Computed values

PBE+D3(BJ) run on trigonal Ga₃InS₄ (P3m1) finished: a = 3.653 Å, cell parameter along the c axis = 15.65 Å, ρ_calc = 4.153 g cm⁻³, average nearest-neighbor distance = 2.392 Å
DFT-PBEsol run on trigonal GaInNAs (P3m1) finished: volume per atom = 18.9 A^3/atom
DFT-PBEsol run on YSc2InN4 (I4/mmm), -1.6% uniaxial strain along [110] finished: calculated band gap = 0.58 eV
RPBE run on MnFePd3Ni3 (Amm2), +3% biaxial strain in the (001) plane, other dimensions held finished: magnetic moment per atom = 1.24 Bohr magnetons per atom
PBE+D3(BJ) run on rhombohedral MgCaPI (R3m) finished: ΔHf = -1.27 eV atom⁻¹
MACE-MPA-0 (machine-learned potential) run on orthorhombic In₄PAs₂Sb (Amm2), ε_[010] = +0.8%, uniaxial finished: volume per atom = 30.5 A^3/atom
PET-MAD-S 1.6 (machine-learned potential) run on orthorhombic Ti₂ZrWSi₈ (Amm2) finished: lowest zone-centre optic mode frequency (negative when imaginary) = 110.6 1/cm
HSE06@PBE run on gamma-Si3N4 (Fd-3m), -1.5% biaxial strain in the (001) plane finished: calculated smallest direct gap = 4.692 eV [measured: unstrained Si3N4 (c (cubic), Fd-3m): band gap = 4.8 eV]
HSE06@PBE run on WS₂, sheet, isotropic in-plane strain of +0.5% finished: ionization potential (IP) = 5.92 eV
MACE-MPA-0 (machine-learned potential) run on monoclinic Si₂GeO₆ (C2), -0.8% equibiaxial strain in (010) finished: lowest zone-centre optic mode frequency (negative when imaginary) = 117.8 1/cm
MS2 run on monoclinic TiHf₂S₆ (C2/m) (remark: doubtful: it includes the strain energy of another functional's geometry) finished: ΔHf = -1.58 eV atom⁻¹
SevenNet-l3i5 (machine-learned potential) run on orthorhombic GeSi₃O₈ (Pmmm), [001], [100] shear strain component = +2.25% finished: elastic strain energy = 2.256 meV/atom, shear stress τ = 3.818 GPa
PET-OMat-S (machine-learned potential) run on trigonal Al₃NiPt (P3m1), -1% equibiaxial strain in (112̄0) finished: volume per atom = 14.9 A^3/atom
DFT-PBEsol run on trigonal GaIn₂Sb₃ (P3̄m1) finished: D(E) averaged from about 0.2 eV below to about 0.2 eV above EF = 0.585 states/eV per atom
PBE+D3(BJ) run on rhombohedral Bi₂ScSbTe₆ (R3m) finished: a = 4.268 Å, cell parameter along the c axis = 60.60 Å, ρ_calc = 7.034 g cm⁻³, average nearest-neighbor distance = 3.010 Å, d_min(Sb–first shell) = 2.983 Å, maximum first-shell bond length around antimony = 3.177 Å
DFT-PBEsol run on tetragonal NbBiLi₂Se₆ (P4/m) finished: D(E) averaged from about 0.2 eV below to about 0.2 eV above EF = 0.329 states/eV per atom